Computed values

[AM05] NiAgAl2 [Fm-3m, no. 225]: heat of formation = -0.28 eV/atom
[GGA-PBEsol] Hf3FeCu [Fmmm]: heat of formation = -0.15 eV/atom